{"formula": "orthorhombic ordered Mg0.75Cd0.25O", "sg": "#65", "xc": "AM05", "remark": "without LO-TO splitting", "highest zone-center phonon frequency [cm-1]": 565}
{"formula": "orthorhombic ZnRhCa", "sg": "#74", "xc": "r²SCAN", "density [g/cm³]": 6.438, "mean distance to the nearest neighbour [Å]": 2.756, "lattice constant a [Å]": 5.264, "lattice constant b [Å]": 5.672, "lattice constant c [Å]": 7.200, "mean distance from the Rh site to its 6 nearest neighbours [Å]": 2.707}
{"formula": "orthorhombic SnGaLa2", "sg": "#38", "xc": "HSE06", "remark": "doubtful: it includes the strain energy of another functional's geometry", "formation energy [eV/atom]": -0.85}
{"formula": "tetragonal Ga2At3", "sg": "#141", "case": "+0.75% (110) biaxial strain", "xc": "HSE06", "remark": "doubtful", "density of states within about 0.2 eV of the Fermi level [states/eV per atom]": 0.104}
{"formula": "monoclinic Al4N3P", "sg": "#8", "xc": "PET-MAD-S 1.6+D3(BJ) (machine-learned potential)", "elastic Debye temperature [K]": 804.1}
{"formula": "tetragonal ordered Sn0.25Ge0.75", "sg": "#122", "xc": "HSE06", "formation energy [eV/atom]": 0.03}
{"formula": "hexagonal titanium monosulphide (TiS)", "sg": "#194", "xc": "r²SCAN", "density of states within about 0.2 eV of the Fermi level [states/eV per atom]": 0.630, "mean Fermi velocity [10⁵ m/s]": 2.686, "Drude plasma energy (mean over directions) [eV]": 3.319, "Drude plasma energy (in the basal plane) [eV]": 3.314, "Drude plasma energy (along c) [eV]": 3.328, "resistivity times mean free path, ρλ (mean over directions) [10⁻¹⁶ Ω m²]": 14.72}
{"formula": "tetragonal AlSc2N3", "sg": "#139", "xc": "HSE06", "volume [Å³/atom]": 10.5}
{"formula": "tetragonal MgSrSi", "sg": "#131", "xc": "SevenNet-0 (machine-learned potential)", "formation energy [eV/atom]": -0.15}
{"formula": "trigonal Cd2MgSTe2", "sg": "#156", "xc": "PET-MAD-S 1.6 (machine-learned potential)", "remark": "without LO-TO splitting", "highest zone-center phonon frequency [cm-1]": 279}
{"formula": "trigonal SnInCaH", "sg": "#156", "xc": "HISS", "remark": "without LO-TO splitting", "highest zone-center phonon frequency [cm-1]": 1247}
{"formula": "L12 MnNi3", "sg": "Pm-3m", "case": "+1.6% biaxial strain in the (001) plane, other dimensions held", "xc": "HSE12s", "density of states within about 0.2 eV of the Fermi level [states/eV per atom]": 0.348, "spin polarisation near the Fermi level [%]": -23.08, "largest spin moment on one atom [μB]": 4.259, "lab value": "unstrained MnNi3 (Pm-3m): ordered moment 3.2 μB (for Mn, ordered alloy)"}